| formula | space group | system | theory | remark | result |
|---|---|---|---|---|---|
| rutile SnO2 | P42/mnm | Nb on Sn's site next to Zn on Sn's site, charge 0, spin 1/2, about Cs symmetry, nucleus: Nb with 6 O at 1.84 to 2.10 Å, part of the defect, 4.91 Å from the atom with the most spin | DD-PBE0 on HSE06 geometries | transition-metal guests' couplings missed their lab check | isotropic part of the ⁹³Nb hyperfine tensor -0.07 MHz; dipolar ⁹³Nb hyperfine coupling T (A∥ = A_iso + 2T) 0.15 MHz |
| Si on Ga's site with added H near the interface of SiO2 on the polar faces of GaN | - | Ga-face GaN(0001)/SiO2, interface no. 1, 3.3 Å on the GaN side | HISS | one site in one model; its depth differs with its charge; the same calculation in HSE06 missed its lab check | thermodynamic charge-state transition energy (+2/+1) from the valence band top of GaN 2.73 eV; thermodynamic charge-state transition energy (+1/0) from the valence band top of GaN 3.16 eV |
| (Cp)* → CHCHCHCHCH* step on the Pt(111) surface | - | - | r2SCAN+rVV10//rev-vdW-DF2 | the same calculation in rev-vdW-DF2 missed its lab check | activation energy (E_a) relative to the adsorbed reactant state 1.44 eV |
| Si0.5Ge0.5(100)-p(2×2) (clean, asymmetric-dimer model) | - | F atom (bonded to Si of the surface; one of 2 alike) of reacted F2 (split into 2 × F (on Si)), surface concentration Γ = 0.82 nm⁻² | r2SCAN ΔSCF on r2SCAN+rVV10 geometries | not checked against measurements; one random arrangement of the alloy; other products may be lower | F 1s binding energy shift relative to F bonded to F in gas-phase F2 -6.66 eV; F 1s initial-state shift vs F bound to F in gaseous F2 -3.31 eV; final-state term of the F 1s CLS (ref. F bound to F in gas-phase F2) -3.35 eV |
| (111) face of bare iridium | - | ordered monolayer of the phosphonic acid C6H7O3P (R-PO(OH)2 → RPO3H* + ½ H2, R = phenyl), grafting density 4.49 molecules/nm², 2 per simulation cell | r2SCAN+rVV10 on rev-vdW-DF2 geometries | this kind of calculation missed its lab check; such changes were mostly too negative | WF shift vs. uncoated substrate -2.54 eV |
| reaction Ni(iPr-amd)2(g) + 3 AlH3(N(CH3)3)(g) → NiAl3(s) + 2 CH3CH(CH3)NC(CH3)NC(CH3)CH3(g) + 3 N(CH3)3(g) + 11/2 H2(g) | - | iPr-amd: N,N'-diisopropylacetamidinate | optB88-vdW//rev-vdW-DF2 | this method missed its lab check, putting depositions too far uphill | electronic energy change of the reaction, ΔE -0.17 eV; reaction Gibbs energy at 200 °C with all gaseous species at partial pressures of 1 bar -4.85 eV; reaction Gibbs energy at 300 °C with all gaseous species at partial pressures of 1 bar -5.72 eV; reaction Gibbs energy at 400 °C with all gaseous species at partial pressures of 1 bar -6.60 eV |
| amorphous HfO2 (6.7 OH per nm²) after substitution of Br for OH at 0.8 per nm² | - | recoil ejection of HfBr from the surface, centre-of-mass kick of 15.79 eV on HfBr along the outward normal, anchored by 6 Hf-O bonds, Hf 2.37 Å under the highest atom, 1.19 nm² cell, 0 K, one trajectory, fragment defined as the kicked atoms plus attached ligands, excluding any that came off | r2SCAN molecular dynamics | may be off, as the trajectory didn't conserve energy well; a learned potential made the glass | drag-back force on the escaping fragment at 16.3 fs 5.91 eV/Å; drag-back force on the escaping fragment at 32.8 fs 5.34 eV/Å; drag-back force on the escaping fragment at 50.8 fs 2.64 eV/Å; drag-back force on the escaping fragment at 70.3 fs 0.76 eV/Å; drag-back force on the escaping fragment at 91.3 fs 7.45 eV/Å; drag-back force on the escaping fragment at 118.3 fs 1.02 eV/Å |
| interstitial O near the interface of amorphous HfO2 on amorphous InGa3Zn2O8 | - | 0.2 Å into the amorphous InGa3Zn2O8 from interface 1, bonded to 1 Hf + 1 O + 1 Zn at charge 0, bonded to 1 Hf + 1 In + 1 Zn at charge -2 | HISS | one site in one model; a metastable level in HSE06; includes a wider rearrangement of the stack; the defect moves or rebonds away from this site; not converged with the cell's size; its depth differs with its charge; the same calculation in HSE06 missed its lab check | thermodynamic transition level ε(-1/-2) relative to the valence band maximum of amorphous InGa3Zn2O8 2.43 eV |
| single Ta adatom on clean α-Al2O3(0001) | - | - | rev-vdW-DF2 | the same calculation in r2SCAN+rVV10 missed its lab check on metal adatoms | adatom adsorption energy E_ads (gas-phase atom as zero, negative if bound) -3.748 eV |
| N2O on the COD-covered Ru(0001) surface (1.3 COD nm⁻²) | - | 1.59 nm² cell, cod: 1,5-cyclooctadiene | r2SCAN+rVV10//rev-vdW-DF2 | the same calculation in rev-vdW-DF2 missed its lab check on clean surfaces | energy of adsorption (negative = exothermic) -1.63 eV |
| HfO2 + 6.25 at.% Mg (cation basis), orthorhombic Pbca, antipolar, with 3.12% of O sites empty to balance the dopant charge | - | film constrained in plane to the (111) net of the polar phase, biaxially strained by 0%, own lowest-energy orientation, alloy modeled by one Hf30Mg2O62 SQS | r2SCAN+rVV10 | - | effective coordination number of Mg 5.3; average bond distance of Mg to its bonded neighbors 2.104 Å; effective coordination number of Hf 6.6; average bond distance of Hf to its bonded neighbors 2.128 Å; effective coordination number of O 3.4; average bond distance of O to its bonded neighbors 2.126 Å |
| reaction Sc(N(CH3)2)2* + H* → Sc(N(CH3)2)* + HN(CH3)2* on Sc/Si-terminated ScSi(010) (axes c < a < b) | - | - | harmonic transition-state theory on r2SCAN+rVV10//rev-vdW-DF2 | the same calculation in rev-vdW-DF2 missed its lab check on barriers; the saddle is only one stage's, and another may be higher; a lower minimum lies just before the saddle; DFT didn't follow the whole path | log10 of the forward rate constant in site⁻¹ s⁻¹ at 200 °C and unit coverages -4.0; log10 of the forward rate constant in site⁻¹ s⁻¹ at 300 °C and unit coverages -0.7; log10 of the forward rate constant in site⁻¹ s⁻¹ at 400 °C and unit coverages 1.6 |
| zirconium on the silicon site near the interface of o-Hf0.5Zr0.5O2(100) on a-SiO2 | - | within a-SiO2, 1.5 Å beyond interface 1, first shell of 4 O | HSE | one site in one model; one charge is only metastable; this method missed its lab check | optical (-2 → -1) transition level above the o-Hf0.5Zr0.5O2 VBM 4.51 eV; reorganization energy in the final charge state, q = -2 → -1 1.24 eV; mass-weighted distortion ΔQ (-1/-2) 5.3 amu^½ Å |
| gaseous HfPhCl3 | - | name: trichloro(phenyl)hafnium | binary-encounter-Bethe (BEB) theory on G0W0 levels//ωB97X-D3(BJ) | not checked against measurements | σ_ion (total, electron impact, 70 eV) 28.0 Å²; σ_ion (total, electron impact, 100 eV) 27.0 Å²; σ_ion (total, electron impact, 200 eV) 21.0 Å²; σ_ion (total, electron impact, 500 eV) 12.1 Å²; σ_ion (total, electron impact, 1000 eV) 7.31 Å² |
| bare Co(0001) | - | ordered monolayer of the carboxylic acid C12H25NO2 (R-COOH → RCOO* + ½ H2, R = 11-aminoundecyl), 3.81 molecules per nm², 1 per cell | r2SCAN+rVV10 on rev-vdW-DF2 geometries | this kind of calculation missed its lab check; such changes were mostly too negative | WF shift vs. uncoated substrate -2.01 eV |
| non-crystalline In2O3 | - | H on metal at interstitial H (charge -1) | LAK on r2SCAN geometries | such values missed their lab check, which had only other elements; a learned potential made the glass; some sites aren't minima in HSE06; some sites include a lasting rearrangement of the glass; most sites probably have a lower form | ²H quadrupole coupling constant magnitude C_Q averaged over the 3 sites where the ²H bonds to 3 In 0.031 MHz |
| cubic Y2O3 | Ia-3 | Ge on Y's site next to a vacancy of O, charge 0, spin 1/2, on the Y site with 6 O at a mean 2.28 Å, about C1 symmetry, nucleus: Y with 5 O at 2.17 to 2.31 Å, 3.71 Å from the atom with the most spin | PBEsol on HSE06 geometries | this charge is never the stable one; the isotropic part lacks core polarization | ⁸⁹Y isotropic hyperfine coupling constant -27.9 MHz; ⁸⁹Y dipolar hyperfine coupling constant T (A∥ = A_iso + 2T) -2.90 MHz |
| wurtzite GaN | - | (Sc_Ga + V_Ga) complex, charge -2, spin 1/2, about C1 symmetry, nucleus: N with 3 Ga at 1.92 to 1.93 Å, with the most spin | DD-PBE0 on HSE06 geometries | - | isotropic ¹⁴N hfcc 34.8 MHz; axial part b of the ¹⁴N hyperfine interaction (A∥ = a_iso + 2b) 37.8 MHz; ¹⁴N nuclear quadrupole coupling constant 3.93 MHz; atomic spin population (Voronoi partitioning) 0.824 electrons |
| zinc-blende GaP | F-43m | (O_P + Te_P) complex, charge +1, spin 1/2, about C1 symmetry, nucleus: Ga with 4 P at 2.36 Å, 3.87 Å from the atom with the most spin, the lower in isotropic coupling's size of 2 such | r2SCAN on HSE06 geometries | this charge is never the stable one | atomic spin population (Voronoi partitioning) 0.021 electrons |
| transition state of the gas-phase abstraction Cu(iPr-amd) + NH2 → Cu(CH3CH(CH2)NC(CH3)NCH(CH3)CH3) + NH3 | - | doublet path; iPr-amd: N,N'-diisopropylacetamidinate | ωB97X-D3(BJ) | - | imaginary frequency magnitude 2589 1/cm; length of the additional Cu-N bond between the two reactants 1.90 Å; MBO of the extra Cu–N bond between the two reactants 0.63; overall charge on the first reactant's atoms by Hirshfeld (stockholder) partitioning 0.04 e; spin density summed over the first reactant's atoms 0.73 |
| gallium zinc oxide (amorphous, 1 Ga per 5 Zn) | - | Zn atom (bonded to 4 O; 2.81 Å from the defect) at interstitial H (charge +1; as a hydroxyl; nearest metals Zn at 2.4 Å, Zn at 2.5 Å, Zn at 2.6 Å, Zn at 2.8 Å and Zn at 2.8 Å) | r²SCAN | such values missed their lab check; a learned potential made the glass | C_Q(⁶⁷Zn) 11.5 MHz; η (EFG) 0.37 |
| indium gallium oxide (amorphous, 1 In per 2 Ga) | - | O atom (bonded to 1 In and 2 Ga; 3.50 Å from the defect) at an O vacancy holding one H (charge -1; as H on metal; the missing O was bonded to 2 In and 1 Ga; nearest metals In at 1.6 Å, Ga at 1.8 Å, In at 2.5 Å, Ga at 3.1 Å and Ga at 3.3 Å) | LAK on r2SCAN geometries | such values missed their lab check; a learned potential made the glass; metals trap two of the electrons, and in HSE06 such forms are almost never as stable as charge +1 | ¹⁷O QCC (C_Q) 4.32 MHz |
| rutile TiO2 | P4_2/mnm | (Mg_Ti + Mg_Ti) complex, charge -1, spin 1/2, about C1 symmetry, nucleus: O with 3 Ti at 1.90 to 2.01 Å, 2.53 Å from the atom with the most spin | r2SCAN on HSE06 geometries | this charge is never the stable one; in a test radical the isotropic part was over 25% off the all-electron value | ¹⁷O isotropic hyperfine coupling constant -3.86 MHz; electron–nuclear dipolar coupling constant T for ¹⁷O (A∥ = A_iso + 2T) -2.96 MHz |
| gaseous PtMe(cod) | - | name: (1,5-cyclooctadiene)(methyl)platinum | binary-encounter-Bethe (BEB) theory on G0W0 levels//ωB97X-D3(BJ) | not checked against measurements | σ_ion (total, electron impact, 8 eV) 0.322 Å²; σ_ion (total, electron impact, 10 eV) 1.58 Å²; σ_ion (total, electron impact, 12 eV) 3.42 Å²; σ_ion (total, electron impact, 15 eV) 7.50 Å²; σ_ion (total, electron impact, 20 eV) 14.8 Å²; σ_ion (total, electron impact, 30 eV) 24.9 Å² |